Zn8BeAs6 (Cmm2, #35) was studied in hybrid DFT (HSE06), where its calculated E_g (direct) equals 0.60 eV.

Within DFT (r2SCAN), GaAgSiS4 (I-4, #82) is found to have a total magnetic moment per atom of 0.00 μ_B/atom.

Within spin-polarised G₀W₀@r²SCAN (with r²SCAN+U's spin-orbit coupling added), MoAlO4 (Cmmm, #65) (start: r²SCAN) is found to have a G0W0 quasiparticle band gap including spin-orbit coupling (r2SCAN starting point) of 1.41 eV, a CBM spin splitting (G0W0+SOC, r²SCAN starting point) of 0.00 eV and an E(lowest empty d) − E_CBM (G₀W₀/r²SCAN + SOC) of 0.00 eV.

Within DFT (r2SCAN), Al2PtRu (P4/mmm, #123) is found to have a crystallographic density D_x of 10.68 g/cc, an energy above the convex hull of competing phases of -22 meV/atom, a cohesive energy per atom of 5.80 eV atom⁻¹ and a DOS at E_F of 0.14 per eV per atom.

ordered PrTa0.5Nb0.5O4 (C2, #5) was studied in DFT (r2SCAN), where its fraction of the positive contribution to thermal expansion canceled by modes with negative Grüneisen parameters at 300 K (r2SCAN) equals 0.00 %.

RbVCl6 (C2/c) was studied in r²SCAN+rVV10, where its crystallographic density D_x equals 2.93 g/cc, its energy above the convex hull of competing phases equals 13 meV/atom and its cohesive energy per atom equals 3.28 eV atom⁻¹.

InCd2NaS4 (I-42m, #121) was studied in DFT (r2SCAN), where its elastic shear modulus equals 13 GPa and its modulus of elasticity in tension equals 37 GPa.

Ir2TaYSb2 (Pmn21, #31) was studied in Meep, on r²SCAN with the gap of HSE06, where its polarization extinction ratio (PER) of the wire grid at 365 nm equals 58.7 dB and its optical transmission through the wire-grid polarizer (WGP) at 365 nm equals 57 %.

Within hybrid DFT (HSE06), PtMgK4S4 (Pccm, #49) is found to have a calculated VBM–CBM gap of 2.22 eV.

Within hybrid DFT (HSE06), ordered CdSe0.25S0.75 (Pm-3m, #221) is found to have a calculated VBM–CBM gap of 0.79 eV.

Within Boltzmann equation in PET-OMat, on a structure that the potential relaxed and DFT didn't, CdNiPtO4 (Imma) (temperature: 300, grain: 50) is found to have a directionally averaged lattice contribution to the thermal conductivity at 300 K (MLFF + BTE) of 15.55 W/(m·K), a lattice contribution to the thermal conductivity at 300 K, maximum over all directions (Boltzmann transport, machine-learnt potential) of 19.92 W/(m·K), a lowest directional lattice thermal conductivity at 300 K from the Boltzmann transport equation with a machine-learning interatomic potential of 12.88 W/(m·K), a ratio of maximum to minimum directional lattice thermal conductivity at 300 K from the Boltzmann transport equation with a machine learning interatomic potential of 1.55, an isotopically pure mean κ_L at 300 K (MLIP, BTE) of 15.87 W/(m·K) and a mean relative phonon linewidth at 300 K (BTE, machine-learning potential) of 1.01 %.

Within a fit to the RPA's screening (on r²SCAN's bands), rocksalt PbSe (Fm-3m, #225) is found to have a range-separation parameter μ of 1.18 Å⁻¹.

Ag3Y2CsTe5 (Cmcm, #63) was studied in DFT (r2SCAN), where its elastic shear modulus equals 19 GPa and its modulus of elasticity in tension equals 47 GPa.

Within DFT (r2SCAN), Mo4BaN5 (P4/mmm, #123) is found to have a volume of 13.4 Å³/atom.

CdZnAs4 (P21/c) was studied in hybrid DFT (HSE06), where its calculated VBM–CBM gap equals 0.97 eV.

BiRh3NiY4Te3 (R3m, #160) was studied in hybrid DFT (HSE06), where its calculated E_g (direct) equals 0.82 eV.